Computed values

Formula  Space group  Case  Functional  Remark  Direct multiphonon electron capture cross-section at 300 K, charge state -1 [cm²]
ordered Hf0.5Zr0.5O2  Pc  H_i-W_Hf pair, net magnetization 2 μB (q = -1), 1 μB (q = -2), metastable geometry for q = -1  r2SCAN + one-dimensional multiphonon theory with HSE06 coupling  such values missed their lab check badly, and real capture can be far faster  1.3e-16